Simulation summary

crystal; symmetry; case; functional; remark; result; observed
SrAl4; I4/mmm, tetragonal; -; r2SCAN; -; volume per atom 22.2 Å^3/atom; -
MnFePtNi; Pmmm; +2.25% shear strain between [100] and [010]; PBE; -; "electronic DOS in a window of about ±0.4 eV centered on the Fermi energy 0.878 states/eV per atom; max. atomic spin moment m_s 3.098 μB"; -
cubic antiperovskite Ca3NBi; -; -; r2SCAN; -; wavenumber of the lowest-lying optical phonon at the Brillouin zone centre (negative if imaginary) 103.1 cm^-1; -
vacancy-ordered double perovskite cesium platinum iodide; -; -; RPBE; doubtful; directionally averaged hole effective mass (harmonic mean) 0.956 m_e; -
VCoSi; F-43m, cubic; -3% biaxial strain in the (001) plane; GW (G0W0 from PBEsol); -; calculated E_gap 0.66 eV; -
ordered MoS0.5Se1.5; P3m1, trigonal; +2% biaxial strain in the (0001) plane; r2SCAN+D3(BJ); -; average electron effective mass 0.63 m_e; -
zinc-blende aluminum phosphide; F-43m, cubic; -; PBEsol; -; static dielectric constant 10.4; static permittivity 9.6 (cubic)
CaZn5; P6/mmm, hexagonal; -; LDA; -; formation energy from the elements -0.25 eV/atom; formation enthalpy -138.1 kJ/mol (ξ)